Calculations on TcZnHg7Mg7Se8S8 (space group Pm) with r2SCAN+rVV10 yield a formation energy of -0.78 eV/atom.
Calculations on Mg2CaSbI3 (space group P-3m1) with r²SCAN yield a formation energy of -1.22 eV/atom.